Simulation summary

* RbKPb2As2 (space group P3m1): r2SCAN electron effective mass 0.34 electron masses